According to PBE, the (110) surface plane of InP (slab thickness = 6.2 Å) has a calculated direct gap Eg,dir of 1.092 eV. As measured, bulk InP (cubic (-43m), F-43m) has a band gap of 1.35 eV.

According to PBE+rVV10L, Hf2ZrS6 [C2/m] (remark: doubtful: it includes the strain energy of another functional's geometry) has a formation enthalpy of -1.63 eV/atom.

According to r²SCAN+D3(BJ)-ATM, the Cd_Sc defect (6-fold site) in ScGaO3 [Cm] (1 out of 6) has a calculated maximum bandgap in the neighbourhood of the Fermi energy of 3.236 eV and a calculated HOMO-LUMO gap of 0.000 eV.

At the HSE06@PBE level, the neutral V_Te defect (site 1 of 3) in As2Te3 [C2/m] (periodic cell with 30 atoms) (remark: doubtful) shows a calculated HOMO-LUMO gap of 0.265 eV.

According to LDA, a neutral Cd vacancy (next to 3 As, 3 Cd and 1 P) in MgCd2PAs [P3m1] (30-atom cell) has a calculated HOMO-LUMO gap of 0.000 eV.

According to PBEsol, Zr2N [P4_2/mnm] has a near-Fermi-level density of states (DOS, window half-width ≈ 0.2 eV) of 0.513 states/eV per atom.

According to PBE+D3, KSb [P2_1/c] has a calculated direct gap Eg,dir of 0.667 eV. Experiment gives KSb (P21/c) a band gap of 0.9 eV.

At the PBEsol level, the (110) surface plane of B2 LaHg (slab thickness = 11.1 Å) shows a vacuum work function of 1.99 eV.

According to r²SCAN+SOC, the (11-20) surface plane of Ge3Sn [P3m1] (hydrogen-terminated film, 8.3 Å thick) has a VBM depth below vacuum of 4.70 eV.

At the PBEsol level, Ir substituting for Pt in half-Heusler MnPtSn [F-43m] (12.5% Ir) shows an a of 6.114 Å, an avg. dopant–NN distance (8 neighbors) of 2.622 Å and a lattice volume change on a per-atom basis of -0.262 %.

According to PBE, Cd2ZnS2Se [Imm2] has an average volume per atom of 25.2 Å3/atom.

According to PBEsol, the (010) surface plane of WMo [Cmmm] (slab thickness = 11.1 Å) has a vacuum work function of 4.74 eV.